Simulation summary

Within rev-vdW-DF2//r2SCAN+rVV10, the reaction Mg* + F* + CH3SH(g) → Mg(SCH3)* + HF(g) at a top Mg atom (originally bonded to 5 F) on MgF2(110) surface (1.58 nm² cell) (remark: not checked against measurements) is found to have a reaction energy of the ligand's uptake of 1.31 eV. Within RPBE//r2SCAN+rVV10, the reaction Al* + F* + H(Me2amd)(g) → Al(Me2amd)* + HF(g) (Me2amd = N,N'-dimethylacetamidinate) at a top Al atom (originally bonded to 6 F) on sixfold-coordinated site on the α-AlF3 (01-12) surface (1.92 nm² cell) (remark: not checked against measurements) is found to have a reaction energy of the ligand's uptake of 0.23 eV. Within ωB97M-V//r2SCAN+rVV10, the reaction Ga(tfac)* + F* + Htfac(g) → Ga(tfac)2* + HF(g) (tfac = trifluoroacetylacetonate) at a top Ga atom (originally bonded to 5 F) on GaF3(01-12) (5-fold-coordinated site) (2.01 nm² cell) (remark: not checked against measurements; a state may be metastable) is found to have a reaction energy of the ligand's uptake of 0.41 eV. Within rev-vdW-DF2//r2SCAN+rVV10, the reaction La(SCH3)* + F* + CH3SH(g) → La(SCH3)2* + HF(g) at a top La atom (originally bonded to 9 F) on LaF3(0001) surface (1.33 nm² cell) (remark: not checked against measurements) is found to have a reaction energy of the ligand's uptake of 0.69 eV. The reaction Co(NMe3)* + NMe3(g) → Co(NMe3)2* at the added Co atom (originally bonded to 4 Cl) on CoCl2(10-14) with one added CoCl2 unit (1.49 nm² cell) was studied in ωB97M-V//r2SCAN+rVV10 (remark: not checked against measurements), where its reaction energy of the ligand's uptake equals -0.69 eV. Within HSE06-D3(BJ)//r2SCAN+rVV10, the reaction Hf(OiPr)3* + F* + iPrOH(g) → Hf(OiPr)4* + HF(g) at a top Hf atom (originally bonded to 6 F) on HfF4(100) surface (1.52 nm² cell) (remark: not checked against measurements; a state may be metastable) is found to have a reaction energy of the ligand's uptake of 0.18 eV. The reaction Zr(CH3COO)* + F* + CH3COOH(g) → Zr(CH3COO)2* + HF(g) at a top Zr atom (originally bonded to 6 F; already out on the surface, 6.4 Å from its lattice site) on fluorine-terminated m-ZrO2(-111) with a F surface density of 18.0 nm⁻² (in a rebuilt form of the surface, 1.33 nm² cell) was studied in r2SCAN+rVV10 (remark: not checked against measurements; the surface has many rebuilt forms, and lower ones may exist; the surface is metastable, as it has a lower form), where its reaction energy of the ligand's uptake equals -0.55 eV. Within r2SCAN+rVV10, the reaction Zr(NMe3)* + NMe3(g) → Zr(NMe3)2* at the added Zr atom (originally bonded to 6 F) on β-ZrF4(100) with one added ZrF4 unit (1.54 nm² cell) (remark: not checked against measurements) is found to have a reaction energy of the ligand's uptake of -1.18 eV. The reaction Sc* + F* + CH3OH(g) → Sc(OCH3)* + HF(g) at a top Sc atom (originally bonded to 6 F) on ScF3(100) (6-fold coordinated site) (1.62 nm² cell) was studied in RPBE//r2SCAN+rVV10 (remark: not checked against measurements), where its reaction energy of the ligand's uptake equals 0.66 eV. The reaction YI2* + F* + HI(g) → YI3* + HF(g) at a top Y atom (originally bonded to 3 O and 3 F) on fluorinated bixbyite Y2O3(111), with 3.1 F per nm² (1.94 nm² cell) was studied in HSE06-D3(BJ)//r2SCAN+rVV10 (remark: not checked against measurements; a state may be metastable), where its reaction energy of the ligand's uptake equals 0.01 eV. The reaction Hf* + Cl* + NH3(g) → Hf(NH2)* + HCl(g) at a top Hf atom (originally bonded to 4 O and 3 Cl) on chlorinated (-111) facet of m-HfO2 carrying 9.2 Cl per square nanometre (1.31 nm² cell) was studied in ωB97M-V//r2SCAN+rVV10 (remark: not checked against measurements; a state may be metastable; includes the strain of a crowded layer; may include a rearrangement of the surface), where its reaction energy of the ligand's uptake equals 0.21 eV. The reaction Ga* + F* + HBr(g) → GaBr* + HF(g) at a top Ga atom (originally bonded to 3 N and 3 F) on GaN(0001), with three F for every four top Ga atoms (1.40 nm² cell) was studied in rev-vdW-DF2//r2SCAN+rVV10 (remark: not checked against measurements; the polar slab has an unscreened field), where its reaction energy of the ligand's uptake equals -0.70 eV. The reaction Al(CH3COO)2* + F* + CH3COOH(g) → Al(CH3COO)3* + HF(g) at a top Al atom (originally bonded to 3 F and 3 O) on fluorinated α-Al2O3 (0001) surface with an F coverage of 10.2 nm⁻² (in a rebuilt form of the surface, 1.37 nm² cell) was studied in ωB97M-V//r2SCAN+rVV10 (remark: not checked against measurements; the surface has many rebuilt forms, and lower ones may exist), where its reaction energy of the ligand's uptake equals 0.07 eV. Within r2SCAN+rVV10, the reaction Cr* + F* + Al(CH3)3(g) → Cr(CH3)* + AlF(CH3)2(g) at a top Cr atom (originally bonded to 5 F) on CrF3(01-12) at its fivefold site (1.27 nm² cell) (remark: not checked against measurements) is found to have a reaction energy of the ligand's uptake of -0.11 eV. The reaction La(dmae)* + Cl* + Hdmae(g) → La(dmae)2* + HCl(g) (dmae = 2-dimethylaminoethoxide) at a top La atom (originally bonded to 8 Cl) on LaCl3(10-10) (1.96 nm² cell) was studied in RPBE//r2SCAN+rVV10 (remark: not checked against measurements), where its reaction energy of the ligand's uptake equals 0.73 eV. Within RPBE//r2SCAN+rVV10, the reaction Zn(OCH3)* + F* + Si(CH3)3(OCH3)(g) → Zn(OCH3)2* + SiF(CH3)3(g) at the added Zn atom (originally bonded to 5 F) on ZnF2(110) with one added ZnF2 unit (1.65 nm² cell) (remark: not checked against measurements) is found to have a reaction energy of the ligand's uptake of -0.16 eV.